First-principles data

perovskite-type SrTiO₃ in which barium replaces 1 of the strontium atoms in 4 formula units, (001)-oriented film under +2% biaxial strain, space group Pm
functional: DFT (PBEsol)
remark: not checked against measurements; functionals give different space groups; for one orientation of the dopants
lowest zone-center optical phonon frequency of the 20-atom cell without LO-TO splitting: 43 cm^-1
highest Γ-point optical phonon frequency (20-atom cell, without LO-TO splitting): 802 cm^-1

SiHCl* -> SiH* + Cl* on IrSi(011) with Si termination, in the b < a < c setting
functional: rev-vdW-DF2
remark: not checked against measurements
reaction energy for separately adsorbed reactants and products: -0.01 eV

SiH2Br2 adsorbed on Mo(111)
functional: rev-vdW-DF2
remark: some starts fell apart, so it may be short-lived
closest Br(ads)–Mo(surf) contact: 2.83 Å
r(Br–Si) within the adsorbate: 2.27 Å
max. Si-H bond length (adsorbate): 1.51 Å

w-MgSe with a 180° domain wall on (213̄0), IDB* domain wall, kink-to-kink distance 2½ cells, elementary step carried by the kinks already present
functional: r2SCAN+rVV10
remark: not checked against measurements
domain wall energy per unit area: 95.1 mJ/m²
energy barrier for domain-wall motion by one step, per unit area: 63.3 mJ/m²
activationless field for motion of the whole domain wall at 0 K: 19 MV/cm
polarization change from one side of the DW to the other: 101.0 μC/cm2

CH₃CH₂CH₃ surface species on a NiSi₂(111) slab with silicon termination
functional: rev-vdW-DF2
ΔZPE_ads: 0.01 eV
Bader charge on the adsorbate (net): -0.04 e
work-function difference between the surface with and without the adsorbate, one adsorbate per 1.15 nm²: -0.09 eV
maximum harmonic vibrational wavenumber of the adsorbate: 2999 cm^-1

gas-phase dissociation InMe2⁻ → InMe + CH3⁻
functional: ωB97M-V//ωB97X-D3(BJ)
remark: not checked against measurements
ΔE of dissociation at 0 K: 2.29 eV

antipolar orthorhombic (Pbca) HfO₂ doped with 12.5 cat.% Fe, charge-compensated by oxygen vacancies on 3.12% of the O sites, zero external stress, random alloy modelled by one Hf₂₈Fe₄O₆₂ SQS
functional: DFT-LDA
remark: not checked against measurements; an electronic state is unsure
energy difference from the polar Pca2_1 phase, E − E(Pca2_1): -9.2 meV per formula unit

a-InGaZnO₄ obtained at a quenching rate of 3 K ps⁻¹, In atom (bonded to 6 O; 2.90 Å from the defect) at interstitial H (charge -1; as H on metal; nearest metals Ga at 1.7 Å, Zn at 1.8 Å, Ga at 2.5 Å, In at 2.9 Å and In at 3.2 Å)
functional: r2SCAN meta-GGA
remark: not checked against measurements; a learned potential made the glass; usually not the lowest form at this charge; without the cell's charged background, about 0.2 eV higher per unit of positive charge; with the core hole its sign may differ
initial-state chemical shift of the In 1s binding energy from its mean in the defect-free film: -0.13 eV
initial-state indium 1s core-electron binding energy minus that of the same atom without the defect: -0.17 eV

gaseous IrCp(CO)(OH2), name: aqua(carbonyl)(cyclopentadienyl)iridium
functional: r2SCAN-D4//ωB97X-D3(BJ)
remark: not checked against measurements
IP_vert: 6.34 eV
adiabatic ionization energy: 6.24 eV
vertical electron affinity EA_v: 0.30 eV
adiabatic EA (anion relaxes to weakly associated fragments): 1.42 eV
VDE (anion optimizes to a loose complex of fragments): 2.13 eV

aqueous [Ga(C4H4O5)(H2O)3]⁺, octahedral, singlet, ligand bound by 1 alcohol OH and 2 carboxyl O, protonated at coordinated alcohol O; ligand, in any protonation state: L-malate
functional: B3LYP-D4/C-PCM with no outer waters
r(O–H) for the most positive H: 0.974 Å
vibrational zero-point energy: 432.6 kJ mol⁻¹
coordination number of Ga: 6

gas-phase dissociation SnMe3(OSiMe3)⁻ → SnMe2(OSiMe3) + CH3⁻
functional: ωB97M-V//ωB97X-D3(BJ)
remark: not checked against measurements; the ion is at best metastable
ΔE of dissociation at 0 K: 2.71 eV

reaction Ru(EtCp)(dmpd)* + O* → Ru(CH3C(CH)CHC(CH2)CH3)(EtCp)* + OH* on Ru(10-15), dmpd: 2,4-dimethylpentadienyl
functional: rev-vdW-DF2
length of the breaking C-H bond in the transition state: 1.35 Å
TS H···O distance (bond formation): 1.35 Å
ν_imag of the transition state (magnitude, slab frozen): 1308 cm^-1
Bader charge on the adsorbate in the transition state (net): -1.28 e
ZPE(TS) − ZPE(reactant state): -0.22 eV

clean, distorted cubic TaN(100) surface, C atom (in C5H7O; bonded to H and 2 C) of reacted acetylacetone (enol) (split into C5H7O (on Ta) and OH (on Ta)), adsorbed at an areal density of 0.65/nm²
functional: r2SCAN ΔSCF on r2SCAN+rVV10 geometries
remark: not checked against measurements; the thin slab distorts; the surface is metastable, as it has a lower form; the slab is probably too thin, so it may be 0.4 eV off; other products may be lower
core-level C 1s binding-energy shift (relative to C bonded to H and 2 C in gaseous Hacac, after adding the adsorbate-free surface's work function): -2.94 eV
initial-state part of the C 1s shift (relative to C bonded to H and 2 C in gaseous Hacac, after adding the adsorbate-free surface's work function): -0.07 eV
final-state (screening) part of the C 1s shift (relative to C bonded to H and 2 C in gaseous Hacac, after adding the adsorbate-free surface's work function): -2.87 eV

gas-phase reaction WOCl4(PH3) → WOCl4 + PH3
functional: a collision-limit estimate on ωB97M(2)//PBE0-D3(BJ)
remark: not checked against measurements
upper-limit estimate of log10(k_∞ / s⁻¹) at T = 200 °C: 12.5

isolated neutral Be–Co atom pair, lowest-energy state found, with respect to the isolated atoms
functional: scalar-relativistic MP2
remark: not checked against measurements
interatomic potential at 0.35 Å: 622.5 eV
interatomic potential at 0.4 Å: 440.6 eV
interatomic potential at 0.45 Å: 321.9 eV
interatomic potential at 0.5 Å: 239.5 eV
interatomic potential at 0.6 Å: 133.5 eV
interatomic potential at 0.7 Å: 73.86 eV

cubic Rh [Fm3̄m, #225], freestanding 0.96-nm-diameter nanowire oriented along the [110] direction, 14 atoms/cell, 300 K, I ∥ wire axis
functional: r2SCAN meta-GGA
remark: not checked against measurements; magnetic here, unlike the bulk, perhaps spuriously; functionals differ widely on its moments
ballistic conductance for a Fermi level shift of -0.2 eV: 16.3 G₀
ballistic conductance for a Fermi level shift of -0.1 eV: 15.7 G₀
ballistic conductance for a Fermi level shift of +0.1 eV: 14.6 G₀
ballistic conductance for a Fermi level shift of +0.2 eV: 15.0 G₀